- BaMg2Sn2 in P4/nmm, (100) surface, 7.3 Å film: r²SCAN+rVV10 density of states within about 0.2 eV of the Fermi energy 0.362 states/eV per atom
- β-Sr2SiO4 in P21/c, In substituting for Si, 1 in 4: DSH (remark: doubtful) calculated largest Eg near the Fermi energy 4.694 eV
- Hf2Zr3S7Se3 in Cm, monoclinic: SevenNet-0+D3(BJ) (machine-learned potential) (remark: without LO-TO splitting) ω_max(Γ) 325 cm^-1
- Ta4Ga2N (tantalum gallium nitride) in Pbam, orthorhombic, (100) face, t_film = 10.8 Å: HSE06 vacuum work function 4.41 eV